AgLiCdSiSe4 (No. 82) | optB86b-vdW | onset of the high-absorption region (α ≥ 10/μm) 2.288 eV | reflectivity R(λ = 589 nm) 27.06 % | refractive index at 589 nm 3.139 | Im(ñ) at 589 nm 0.290 | refractive index at 193 nm 2.247 | Im(ñ) at 193 nm 1.753
InGa2Al5N8 (No. 21) | N12 | onset of the high-absorption region (α ≥ 10/μm) 3.964 eV | reflectivity R(λ = 589 nm) 16.55 % | refractive index at 589 nm 2.372 | Im(ñ) at 589 nm 0.000 | refractive index at 193 nm 2.792 | Im(ñ) at 193 nm 1.370
La2Bi2O4I3Br (I4mm) | HSE06+D3 | onset of the high-absorption region (α ≥ 10/μm) 4.073 eV | reflectivity R(λ = 589 nm) 16.21 % | refractive index at 589 nm 2.348 | Im(ñ) at 589 nm 0.000 | refractive index at 193 nm 2.339 | Im(ñ) at 193 nm 1.533
Ba3SiS3O2 (Cmm2) | r2SCAN | onset of the high-absorption region (α ≥ 10/μm) 3.774 eV | reflectivity R(λ = 589 nm) 13.44 % | refractive index at 589 nm 2.158 | Im(ñ) at 589 nm 0.000 | refractive index at 193 nm 2.576 | Im(ñ) at 193 nm 1.113
MgAs2P2 (P21/c) | SCAN+rVV10 | onset of the high-absorption region (α ≥ 10/μm) 2.114 eV | reflectivity R(λ = 589 nm) 34.12 % | refractive index at 589 nm 3.748 | Im(ñ) at 589 nm 0.462 | refractive index at 193 nm 1.860 | Im(ñ) at 193 nm 2.656
Cu4In4SeS7 (No. 44) | r2SCAN | onset of the high-absorption region (α ≥ 10/μm) 1.849 eV | reflectivity R(λ = 589 nm) 25.93 % | refractive index at 589 nm 2.908 | Im(ñ) at 589 nm 0.658 | refractive index at 193 nm 1.956 | Im(ñ) at 193 nm 1.949
NaLiMg4In2Se8 (Pm) | r2SCAN | onset of the high-absorption region (α ≥ 10/μm) 3.126 eV | reflectivity R(λ = 589 nm) 17.49 % | refractive index at 589 nm 2.433 | Im(ñ) at 589 nm 0.095 | refractive index at 193 nm 2.230 | Im(ñ) at 193 nm 1.636
Zn2SnSe4 (No. 111) | HSE06 | onset of the high-absorption region (α ≥ 10/μm) 2.861 eV | reflectivity R(λ = 589 nm) 21.28 % | refractive index at 589 nm 2.704 | Im(ñ) at 589 nm 0.141 | refractive index at 193 nm 2.342 | Im(ñ) at 193 nm 1.796
CdHgMg3Se5 (Cm) | PBEsol | onset of the high-absorption region (α ≥ 10/μm) 2.542 eV | reflectivity R(λ = 589 nm) 22.28 % | refractive index at 589 nm 2.764 | refractive index at 193 nm 2.126 | Im(ñ) at 193 nm 1.672
InSb2O4Cl (No. 123) | PBEsol | onset of the high-absorption region (α ≥ 10/μm) 3.158 eV | reflectivity R(λ = 589 nm) 21.78 % | refractive index at 589 nm 2.747 | Im(ñ) at 589 nm 0.087 | refractive index at 193 nm 1.831 | Im(ñ) at 193 nm 1.871
Sn4Hg2S3Te3 (No. 6) | SCAN+rVV10 | onset of the high-absorption region (α ≥ 10/μm) 1.178 eV | reflectivity R(λ = 589 nm) 49.78 % | refractive index at 589 nm 3.776 | Im(ñ) at 589 nm 2.696 | refractive index at 193 nm 1.282 | Im(ñ) at 193 nm 1.775
Ba4Sr4CuAg3Sb4 (No. 215) | HSE06 | onset of the high-absorption region (α ≥ 10/μm) 0.888 eV | reflectivity R(λ = 589 nm) 35.17 % | refractive index at 589 nm 2.830 | Im(ñ) at 589 nm 1.671 | refractive index at 193 nm 0.790 | Im(ñ) at 193 nm 1.695